Calculated properties

| Compound | Space group | lab value | Theory | Result |
|---|---|---|---|---|
| RaIr2Ge2 | I4/mmm | - | r2SCAN+rVV10 | magnetic moment 0.0 μB/atom |
| PbBa | Cmcm, orthorhombic | - | PBE | theoretical band-gap energy 0.0 eV |
| AlH3 | R-3c | formation enthalpy = -12 kJ/mol (298 K, calorimetry) | r2SCAN | E_form -0.1 eV/atom |
| Mo2V2O11 | P-1, triclinic | - | r2SCAN+rVV10 | mass density 4.15 g/cc; energy relative to competing phases 20 meV per atom; atomization energy per atom 5.81 eV/atom |
| AuLaTe | Pnma, orthorhombic | - | r2SCAN | V/N 29 Å³/atom |
| TiK2F6 | P63mc, hexagonal | - | r2SCAN | magnetic moment 0.0 μB/atom |
| Lu3SbSe6 | C2/c | - | r2SCAN+rVV10 | V/N 27 Å³/atom |
| CdBi2Cs4Cl12 | R-3m, rhombohedral | - | r2SCAN+rVV10 | magnetic moment 0.0 μB/atom |